With RPBE, we obtain for Al_Y-V_Y pair in Al3Y in P6_3/mmc, hexagonal (remark: the same calculation in r2SCAN missed its lab check on diffusion in compounds) a migration barrier in the basal plane of 2.91 eV, an activation enthalpy of diffusion perpendicular to c, ΔH_f + ΔH_m, at stoichiometry and 300 °C of 5.82 eV, a migration energy along the c axis of 2.79 eV and an E_a of diffusion along [001], formation energy included, stoichiometric material at 300 °C of 5.70 eV.

Calculations on interstitial cobalt diffusion in Ti2AlC in P6_3/mmc, hexagonal with HSE06 on r2SCAN geometries (remark: not checked against measurements; a hybrid on so coarse a k-mesh is unreliable in a metal) yield an in-plane migration barrier, (001) plane of 0.57 eV.

With RPBE, we obtain for Al–Mo vacancy pair in Al8Mo3 in C2/m, monoclinic (cell with β = 101°) (remark: the same calculation in r2SCAN missed its lab check on diffusion in compounds; a lower path may exist; uses lower magnetic states in which it wasn't relaxed; the path runs obliquely to this direction) an a-axis diffusion barrier of 3.46 eV, an activation energy for diffusion along a (formation + migration), stoichiometric crystal at 300 °C of 6.26 eV and a migration energy along a, referenced to the lowest-energy metastable state on the migration path of 3.09 eV.

With RPBE, we obtain for a vacant Si site on the Si-terminated (021) facet of ZrSi2 in the C49 structure (top atoms shifted to the lowest form found in the cut's own cell) (remark: the same calculation in r2SCAN missed its lab check on pure metals' adatoms; uses lower magnetic states in which it wasn't relaxed) an E_m (∥ [100]) of 0.54 eV and an activation energy for diffusion along [100] (formation + migration), stoichiometric crystal at 300 °C of 1.57 eV.